DFT results

## isolated slab with 6 metal-atom layers built from bulk ferroelectric Pca21 ZrO₂ in the (001) orientation, polar axis [001], 27 Å² surface cell with 1 × (N substituted for O on the P+ surface, H⁺ adsorbed on the P− surface)
r²SCAN+rVV10 results
remark: not checked against measurements
mean bond length in cation layer 1 (counted from the polarization's positive face): 2.085 Å
mean bond length in cation layer 2 (counted from the polarization's positive face): 2.146 Å
mean bond length in cation layer 3 (counted from the polarization's positive face): 2.150 Å
mean bond length in cation layer 4 (counted from the polarization's positive face): 2.149 Å
mean bond length in cation layer 5 (counted from the polarization's positive face): 2.148 Å
mean bond length in cation layer 6 (counted from the polarization's positive face): 2.110 Å

## free-standing rock-salt (Fm-3m) AlN(100) slab with 4 cation layers, zero adsorbate coverage
r²SCAN+rVV10 results
remark: not checked against measurements
mean bond length in cation layer 1 (counted from the surface, mean of both faces): 2.011 Å
mean bond length in cation layer 2 (counted from the surface, mean of both faces): 2.021 Å